DFT results

crystal & space group & system & method & result \\
\hline
ordered Mg$_{0.4}$Zn$_{0.6}$O & Imm2 & -4.5% [100] uniaxial strain & GGA-PBEsol & average volume per atom 12 Å³/atom \\
TaTiGe2Si2 & F222 & - & GGA-PBE & ΔE$_f$ -0.4 eV/atom \\